First-principles data

Formula  Space group  System  Theory  Remark  Result
Au6Ga3Sr2  R-3c  -  PBEsol  -  near-Fermi-level density of states (DOS, window half-width ≈ 0.4 eV) 0.341 states/eV per atom
L12 Cu3Pd  -  Au_Cu, x_Au = 8.33%  PBEsol  -  near-Fermi-level density of states (DOS, window half-width ≈ 0.4 eV) 0.378 states/eV per atom
GePdTe  P213  Pd_Te^0, 24-atom supercell  r2SCAN+rVV10  -  near-Fermi-level density of states (DOS, window half-width ≈ 0.4 eV) 0.369 states/eV per atom
CoIrO6Sr  P312  O_i^0, 27-atom supercell  PBEsol  -  near-Fermi-level density of states (DOS, window half-width ≈ 0.4 eV) 0.688 states/eV per atom; electron spin polarization in an energy window around EF 0.91 %; total spin moment ms of the cell 1.603 μ_B; maximum local spin moment 0.268 μ_B
Al2CuO4 spinel  -  Cl_O, x_Cl = 12.5%  LDA  -  near-Fermi-level density of states (DOS, window half-width ≈ 0.4 eV) 0.439 states/eV per atom; electron spin polarization in an energy window around EF -33.49 %; total spin moment ms of the cell 0.999 μ_B; maximum local spin moment 0.386 μ_B
AsHf4PSb2  P-3m1  As_i^0, 32-atom supercell  PBEsol  -  near-Fermi-level density of states (DOS, window half-width ≈ 0.4 eV) 0.332 states/eV per atom
Ga4Ir2Rh  I4/mmm  -  HISS  -  near-Fermi-level density of states (DOS, window half-width ≈ 0.4 eV) 0.301 states/eV per atom
V4Cr3Ir  P4/mmm  -  PBEsol  -  near-Fermi-level density of states (DOS, window half-width ≈ 0.4 eV) 0.622 states/eV per atom
C3Ge3Si4  Cm  -  SOGGA  -  near-Fermi-level density of states (DOS, window half-width ≈ 0.4 eV) 0.150 states/eV per atom
2H-TaS2  P63/mmc  -  HSE06+D3(BJ)  -  near-Fermi-level density of states (DOS, window half-width ≈ 0.4 eV) 0.530 states/eV per atom
CoFe3Si4  R3  C_i^0, 32-atom supercell  AM05  -  near-Fermi-level density of states (DOS, window half-width ≈ 0.4 eV) 0.698 states/eV per atom; electron spin polarization in an energy window around EF -13.81 %; total spin moment ms of the cell 6.122 μ_B; maximum local spin moment 0.496 μ_B
NbS  P-3m1  Mn substituting for Nb, 1 in 18  r2SCAN  -  near-Fermi-level density of states (DOS, window half-width ≈ 0.4 eV) 0.549 states/eV per atom; electron spin polarization in an energy window around EF -2.15 %; total spin moment ms of the cell 3.999 μ_B; maximum local spin moment 3.839 μ_B
B2CoNi  C2/m  -  LAK  -  near-Fermi-level density of states (DOS, window half-width ≈ 0.4 eV) 0.409 states/eV per atom
Ag4Al6Ca  P-6m2  Cd_Ag (9-fold site), 1 in every 12 substituted  vdW-DF2  -  near-Fermi-level density of states (DOS, window half-width ≈ 0.4 eV) 0.365 states/eV per atom
Ag7Sn  Fm-3m  neutral Sn vacancy, 32-atom cell  PBEsol  -  near-Fermi-level density of states (DOS, window half-width ≈ 0.4 eV) 0.297 states/eV per atom
HfZrAu2  P4mm  neutral O interstitial, 32-atom cell  TM  -  near-Fermi-level density of states (DOS, window half-width ≈ 0.4 eV) 0.490 states/eV per atom
AuPt  P63/mmc  V_Pt^0, 48-atom supercell  vdW-DF3-opt2  -  near-Fermi-level density of states (DOS, window half-width ≈ 0.4 eV) 0.729 states/eV per atom
Al8La3Sr  P3m1  Si_Al (site 1 of 4), 1 in every 24 substituted  SCAN+rVV10  -  near-Fermi-level density of states (DOS, window half-width ≈ 0.4 eV) 0.558 states/eV per atom
Ir8Nb  I4/mmm  Nb_Ir^0 (next to 11 Ir and 1 Nb), 27-atom supercell  SCAN  -  near-Fermi-level density of states (DOS, window half-width ≈ 0.4 eV) 0.861 states/eV per atom
As3GeRh6Sr  P-6m2  -  r2SCAN  -  near-Fermi-level density of states (DOS, window half-width ≈ 0.4 eV) 0.447 states/eV per atom
AgSn2TeSe3  R-3m  neutral Ar interstitial, 28-atom cell  optB88-vdW  doubtful: a reported test of magnetic order or of stability may not show what is said of it  near-Fermi-level density of states (DOS, window half-width ≈ 0.4 eV) 0.308 states/eV per atom
HfRh6Si4  P-6m2  Ru_Rh (5-fold site), 1 in every 18 substituted  r2SCAN+rVV10  -  near-Fermi-level density of states (DOS, window half-width ≈ 0.4 eV) 0.381 states/eV per atom
CN3Nb3Ti  Pm-3m  Nb_Ti^0, 32-atom supercell  AM05  -  near-Fermi-level density of states (DOS, window half-width ≈ 0.4 eV) 0.460 states/eV per atom
Al4Ba2Ga3Ge  P-4m2  Cu_Ge, 1 in every 4 substituted  r2SCAN  -  near-Fermi-level density of states (DOS, window half-width ≈ 0.4 eV) 0.256 states/eV per atom